Calculated properties

crystal & case & functional & remark & stable charge across the gap of monolayer WS2 [e] \\
\hline
an O dangling bond (backed by two Hf) with Cl in place of the O near the interface of amorphous HfO2 on monolayer WS2 & 1.4 Å into the amorphous HfO2 from interface 2 & HSE06+D3(BJ) & one site in one model; shallow levels aren't counted & 0.00 \\